First-principles data

[DFT (PBEsol)] MoAs2 (P-6m2) (remark: without LO-TO splitting): top zone-centre optical mode = 317 1/cm
[PET-MAD-S 1.6 (machine-learned potential)] Pb2Pd (I4/mcm, tetragonal), at the lattice parameters of PdIn2 (remark: without LO-TO splitting): top zone-centre optical mode = 194 1/cm
[rVV10] Sc2GeS4 (R-3m), on the lattice of Sc2GeSe4 (remark: without LO-TO splitting): top zone-centre optical mode = 315 1/cm
[HSE12s] Ni4ZnZr (F-43m, cubic), external pressure of 2.5 GPa (remark: without LO-TO splitting): top zone-centre optical mode = 393 1/cm
[DFT (PBEsol)] SnCuAuMg (F-43m, cubic), at the lattice parameters of MgNiCuSn (remark: without LO-TO splitting): top zone-centre optical mode = 291 1/cm
[DFT (PBEsol)] ScInAl2N4 (P-4m2), +2.4% biaxial strain in the (100) plane (remark: without LO-TO splitting): top zone-centre optical mode = 715 1/cm
[r2SCAN+D3(BJ)] Zn3CdSeTe3 (R3m, rhombohedral), external pressure of 2 GPa (remark: without LO-TO splitting): top zone-centre optical mode = 233 1/cm
[r2SCAN meta-GGA] AlCa3O (Pm-3m, cubic), -1% uniaxial deformation along [110] (remark: doubtful: the k-mesh, or the interpolation on it, may be too coarse; without LO-TO splitting): top zone-centre optical mode = 297 1/cm
[PET-OMAD-S (machine-learned potential)] SnHf3O8 (I-42m, tetragonal) (remark: without LO-TO splitting): top zone-centre optical mode = 706 1/cm
[r2SCAN+D3(BJ)] AlIrTaLi (F-43m, cubic), (001) plane strained biaxially by +1.5% (remark: without LO-TO splitting): top zone-centre optical mode = 461 1/cm
[DFT (PBEsol)] B4PAsSb2 (Amm2, orthorhombic) (remark: without LO-TO splitting): top zone-centre optical mode = 694 1/cm
[DFT (PBEsol)] Mg3BN3 (magnesium boron nitride) (P4/mmm, tetragonal), (001) plane strained biaxially by +1.5% (remark: without LO-TO splitting): top zone-centre optical mode = 1733 1/cm
[r2SCAN meta-GGA] Rh5Mg (R32, rhombohedral), external pressure of 3 GPa (remark: without LO-TO splitting): top zone-centre optical mode = 334 1/cm
[EAM (force field)] AgAuZr6 (Pm-3, cubic) (remark: without LO-TO splitting): top zone-centre optical mode = 273 1/cm
[PBEsol+D3] CdSrCs2Cl6 (Fm-3m, cubic) (remark: without LO-TO splitting): top zone-centre optical mode = 296 1/cm
[HSE06 hybrid DFT] Al3PdZr2 (R-3m, rhombohedral), +3% uniaxial deformation along [1-100] (remark: without LO-TO splitting): top zone-centre optical mode = 431 1/cm